Calculated properties

Task: estimate the r2SCAN result for V_O near the Si₄O₅N₂/Si(001) interface (4.7 Å into the amorphous Si4O5N2 from interface 1, total charge 0, reaction: among the atoms of Si-Si + HF, a step that breaks F-H and forms Si-H and Si-F) (remark: one path at one site in one model; a more direct path may be much lower; may include a change elsewhere in the stack; not checked against measurements).
Answer: TS energy referenced to the separated reactants, neutral site and gas-phase HF 0.22 eV